indium gallium zinc oxide [P2/m], missing Zn atom (VZn), Ga and Zn ordered in rows, charge -1, spin 1/2, about Cs symmetry, nucleus: O with 3 In at 2.20 to 2.21 Å, with the most spin; DFT-HSE06 (remark: this charge is never the stable one); Fermi contact hyperfine coupling a<sub>iso</sub> of ¹⁷O -51.7 MHz; anisotropic ¹⁷O hyperfine coupling constant b (A∥ = a + 2b) -123 MHz; ¹⁷O quadrupolar coupling constant C<sub>Q</sub> -13.6 MHz; η<sub>EFG</sub> 0.01; Voronoi atomic spin population ρ 0.837 electrons; integrated s spin density inside the atomic PAW sphere 0.013 electrons
the second intermediate in the aqueous cleavage of the Si-Si bond of Si(OSiH3)(SiH3)2-SiH3 (a cluster model of silicon under its native oxide) by water, 3 further explicit waters, in pure water, associative path; at this point: with the bond broken and a new group on the center; ωB97M-V/SMD//B3LYP-D4; net atomic charge of the silicon centre from intrinsic atomic orbitals 1.01 e; net atomic charge of the leaving Si from IAO population analysis -0.22 e
amorphous mixed oxide of indium, gallium and zinc in the atomic proportions 1:3:2, Ga atom (neighbours O at 1.86, 1.93, 1.96 and 2.06 Å; H at 1.76 and 2.15 Å; nearest metal Zn at 2.86 Å; 1.76 Å from the defect) at an O vacancy holding two H (charge 0; as two H on metals; the missing O was bonded to 2 In and 1 Ga; nearest metals In at 1.8 Å, Ga at 1.8 Å, In at 2.3 Å, Ga at 3.1 Å and Ga at 3.2 Å); DFT-r2SCAN (remark: not checked against measurements; a learned potential made the glass; with the core hole its sign may differ); initial-state gallium 1s core-electron binding energy minus its mean value in the film without defects 0.68 eV; initial-state gallium 1s core-electron binding energy minus that of the same atom without the defect 0.47 eV
gas-phase dissociative ionization e⁻ + c-C4H2F4 → C4HF4⁺ (SMILES FC1(F)[C]=CC1(F)F) (rearranged) + H + 2 e⁻, parent molecule: 3,3,4,4-tetrafluorocyclobutene; ωB97M-V//ωB97X-D3(BJ); thermochemical threshold at 0 K 12.56 eV
pristine Ir(111), Cl atom (in Cl3OW; bonded to W, and to Ir of the surface; Cl-W 2.48 Å, Cl-surface Ir 2.43 Å) of reacted WOCl4 (split into Cl3OW (on Ir) and Cl (on Ir)), θ = 0.98 nm⁻²; r2SCAN+rVV10 (remark: other products may be lower); height above the topmost non-hydrogen atom of the adsorbate-free surface 2.5 Å
4H-SiC [P63mc], Ge on Si's site next to a vacancy of C, 4H polytype, charge +1, spin 1/2, on the hexagonal site of Si and the quasi-cubic site of C, about Cs symmetry, nucleus: C with 4 Si at 1.85 to 1.91 Å, 3.74 Å from the atom with the most spin, mean of 2 alike; r2SCAN on HSE06 geometries (remark: in a test radical the isotropic part was over 25% off the all-electron value); ¹³C isotropic hyperfine parameter a<sub>iso</sub> 19.7 MHz; b(¹³C) (where A∥ = a + 2b) 2.49 MHz
amorphous SiOCN with 11% H (modelled as Si40O40N18C10H14), one Kr atom, at one cell's bottleneck, in a ring of 9 Si, 2 C, 4 N and 3 O atoms, centred 1.82 Å from the nearest atom of the undisturbed glass, closest contact Kr to H 2.44 Å, at the transition state; r2SCAN+rVV10 (remark: the glass is a bond-switching model); rigid-host harmonic ω<sub>max</sub> of the guest 190 1/cm; 2nd highest harmonic vibrational wavenumber of the guest in the rigid glass 120 1/cm
α-cristobalite SiO2(101) with 4.9 single silanols per nm², C atom (in C4H11NSi; bonded to 3 H and N) of the adsorbed product of the step O-SiMe2(NMe2)* + H → O-SiMe2(NMeCH2)* + H2 (earlier: SiMe2(NMe2)2 binds at O-H and loses NMe2 as HNMe2), coverage 0.61 per nm²; PBEsol ΔSCF on r2SCAN+rVV10 geometries (remark: its lab check passed, but had no case like this; the product may have lower forms); binding energy E<sub>b</sub> of the carbon 1s level with respect to the vacuum level of the surface without adsorbates (calibrated to one measured line) 291.22 eV
coincidence interface of Mo(110) with two sheets of graphene, lattice-matched at 16:22 surface cells with a 6.2° twist, mismatch strain of -0.1% and -2.6% taken up by graphene; DFT-r2SCAN (remark: this method missed its lab check; an idealized interface; a lower structure may exist); work of adhesion (W<sub>adh</sub>) 0.40 J m⁻²
the hcp Ru(0001) / fcc Rh(111) junction, listed from the bottom up, strained by up to 0.3%, close-packed rows parallel; r2SCAN + Landauer transport (remark: this method missed its lab check; an idealized interface; it has moments that may be an artifact); resistance-area product 0.340 fΩ m²; mean probability of electron backscattering into the lower Ru for incidence from that side 31.4 %; electron reflection coefficient R (mean), top Rh side incidence 47.3 %; Landauer–Büttiker conductance per unit area 1.156 ×10¹⁵ S/m²
gas-phase dissociation Ir(hfac)(CO)2⁺ → Ir(CO)2 + hfac⁺ (rearranged), hfac: hexafluoroacetylacetonato; ωB97M-V//ωB97X-D3(BJ) (remark: not checked against measurements); D(0 K) 5.87 eV
bare Ru(0001) surface, reaction RuO4 → RuO3* + O* at a full inhibitor layer of butyl(dimethylamino)dimethylsilane (bound by SiMe2(nBu)(NMe2) → SiC8H20N* + ½ H2; 1.9 per nm²), less one molecule per cell,, slab cell with a surface area of 1.57 nm²; rev-vdW-DF2//r2SCAN+rVV10 (remark: not checked against measurements; its electronic state is in doubt); reaction energy before product desorption, relative to the separated reactants -4.74 eV
Sc-doped wurtzite AlN with Sc on 29.2% of cation sites, zero stress, one Al<sub>34</sub>Sc<sub>14</sub>N<sub>48</sub> special quasirandom structure (SQS), single-domain; DFT-r2SCAN; piezoelectric strain coefficient d<sub>33</sub> 15.8 pm/V; piezoelectric strain coefficient d<sub>31</sub> -5.9 pm/V; piezoelectric strain coefficient d<sub>15</sub> -2.4 pm/V; film piezoelectric modulus d33,f under substrate clamping, along c 9.43 pm/V
substitutional Sb at the Zr site 4.6 Å below the Si-terminated ZrSi<sub>2</sub>(021) surface, axes c < a < b; RPBE on rescaled rev-vdW-DF2 geometries (remark: the same calculation in rev-vdW-DF2 missed its lab check on pure metals; metastable, as a structure with a displaced host atom lies lower); formation energy of substitutional Sb at the Zr site relative to SbH<sub>3</sub>(g) − 3/2 H<sub>2</sub>(g) and Zr(s) 3.79 eV
gas-phase reaction PH2Me → PH + CH4; CCSD(T)//PBE0-D3(BJ) (remark: not checked against measurements); ΔrH(298 K) 176.0 kJ/mol
ionizing collision of an electron with a free IrOI molecule producing IrI + O⁺ + 2e; r2SCAN-D4//ωB97X-D3(BJ) (remark: not checked against measurements; a ground state's spin is unsure); thermochemical threshold at 0 K 18.96 eV
gas-phase dissociative ionization e⁻ + HtBu-amd → CH3C(NH)NC(CH3)3⁺ (rearranged) + tBu + 2 e⁻, parent molecule: N,N'-di-tert-butylacetamidine; ωB97M-V//ωB97X-D3(BJ); thermochemical threshold at 0 K 8.51 eV
gas-phase dissociation TeMeBr⁺ → TeMe + Br⁺; ωB97M-V//ωB97X-D3(BJ) (remark: not checked against measurements); D(0 K) 5.55 eV
polar orthorhombic (Pca21) ZrO2 with Sc on 3.12% of the cation sites and F on 1.56% of the anion sites, stress-free, one quasi-random Zr31ScO63F cell, single domain, axis 1 the long one and 3 along the polarization as counted from fluorite; DFT-r2SCAN (remark: not checked against measurements); piezoelectric modulus e<sub>33</sub> -1.41 C/m²; piezoelectric modulus e<sub>31</sub> -1.89 C/m²; piezoelectric modulus e<sub>32</sub> -1.85 C/m²; piezoelectric modulus e<sub>15</sub> -0.31 C/m²; piezoelectric modulus e<sub>24</sub> 0.70 C/m²
YAl3N4 [Cm], Co on Y's site, an ordered alloy, in the growth that favours it most, with chemical potentials relative to the elements of 0 eV for Co and -2.89 eV for Y; r2SCAN with HSE06 band edges (remark: the host itself is unstable; the chemical potentials are unsure; the defect may not keep this charge in a larger cell; an unsure finite-size correction; not checked against measurements); formation energy E<sub>f</sub> of the defect with charge +3 for a Fermi level at the top of the valence band -1.41 eV
the gas-phase dissociative ionization e⁻ + Ga(allyl)Me → GaMe + allyl⁺ + 2 e⁻; B2GP-PLYP-D3(BJ)//ωB97X-D3(BJ) (remark: not checked against measurements); thermochemical threshold at 0 K 8.81 eV
β-trisilicon tetranitride, pair made of B incorporated on the Si sublattice and interstitial H (B<sub>Si</sub>–H<sub>i</sub>), N↑ − N↓ equivalent to 1 μB at q = -1 and 0 μB at q = -2, higher-lying local minimum at q = -2; DD-r2SCAN (remark: one charge is never the lowest (negative U); it has rearranged away from the named sites; the pair isn't bound at some charges; one vibration describes it poorly; from an extrapolated curve; such barriers missed their lab check, and real ones can be far lower); classical h⁺ capture barrier (CCD curve crossing, q<sub>initial</sub> = -2) 1.42 eV
the aqueous cleavage of the Si-H bond of SiH-H on an edge of a ten-atom cage cut from silicon and capped with H, as on a (100) face (a cluster model of silicon) by F⁻, 3 further explicit waters, etchant at 1 mol/L, associative path; ωB97M-V/SMD//B3LYP-D4 (remark: this method missed its lab check); gas-phase electronic energy component of the Gibbs free energy of activation at 25 °C -19.0 kJ/mol; continuum solvation contribution to ΔG‡ at 25 °C 75.3 kJ/mol; vibrational zero-point term in the activation Gibbs energy at T = 25 °C 2.5 kJ/mol; thermal contribution to the activation enthalpy (excluding zero-point energy) at 25 °C -1.9 kJ/mol; entropic contribution (−TΔS‡) to the Gibbs free energy of activation at 25 °C 61.4 kJ/mol
amorphous In-Ga-Zn oxide (In:Ga:Zn = 2:1:1), O atom (bonded to 1 In, 1 Ga and 1 Zn at 1.85 to 2.05 Å), defect-free, quenched sample 7; LAK on r2SCAN geometries (remark: such values missed their lab check; a learned potential made the glass; the sign means little, as η is near 1); ¹⁷O C_Q 3.37 MHz
AlMe3 adsorbed on amorphous Ta2O5 with 4.7 OH per nm², coverage 0.79 per nm², intact; RPBE-D3//r2SCAN+rVV10 (remark: not checked against measurements; one small patch, and a learned potential made the glass; counts from the monomer, though the vapour can be largely dimers; the surface is metastable, as it has a lower form); adsorption energy, defined as E(adsorbate/surface) − E(surface) − E(free adsorbate) -1.66 eV
bare Pt(111) surface, full inhibitor layer of (dimethylamino)trimethylsilane (bound by SiMe3(NMe2) → SiC5H14N* + ½ H2), 1.67 nm² slab cell, inhibitor loading 1.8 molecules/nm²; RPBE//r2SCAN+rVV10 (remark: r2SCAN+rVV10 missed its lab check on layers' densities and losses); average reaction energy per molecule 0.96 eV; ΔE<sub>rxn</sub> for re-adsorbing the most weakly bound molecule 1.21 eV
gas-phase dissociative electron attachment e⁻ + In(CH2tBu)Cl2 → InCl2 + CH2tBu⁻; PBE0-D3(BJ)//ωB97X-D3(BJ) (remark: not checked against measurements); thermochemical threshold at 0 K 2.58 eV
gaseous IrCl3Br⁺, singlet, cation of: bromotrichloroiridium; ωB97M-V//ωB97X-D3(BJ); relative electronic energy of the triplet (singlet = 0) 0.45 eV
CCHCHC adsorbed on W(110); r2SCAN+rVV10//rev-vdW-DF2 (remark: the same calculation in rev-vdW-DF2 missed its lab check); formation energy referenced to gas-phase CH<sub>4</sub> and H<sub>2</sub> 2.81 eV
pre-reaction complex for the gas-phase abstraction reaction RuF5 + H → RuF4 + HF, quintet; ωB97X-D3(BJ) (ωB97X-V for some structures); entropy minus the summed entropies of the isolated reactants, all at 1 bar and 298 K -102.6 J/(mol K)
lanthanum-doped Hf<sub>0.5</sub>Zr<sub>0.5</sub>O<sub>2</sub> in the polar Pca2_1 phase, La on 12.5% of cation sites with compensating V_O on 3.12% of O sites, stress-free, one Hf<sub>14</sub>Zr<sub>14</sub>La<sub>4</sub>O<sub>62</sub> SQS, monodomain, 1 = long axis, 3 = polarization direction with fluorite as the nonpolar reference; r2SCAN+rVV10 (remark: functionals disagree widely); clamped-ion piezoelectric stress constant e33 0.47 C/m²; ion-relaxation contribution to e33 -0.55 C/m²
the reaction (Cp)* → cyclo[CCHCHCHCH]* + H* on Ni/Si-terminated NiSi(010) (axes b < a < c); optB88-vdW//rev-vdW-DF2 (remark: not checked against measurements); reaction energy relative to isolated adsorbed species, without coadsorbate interactions 0.25 eV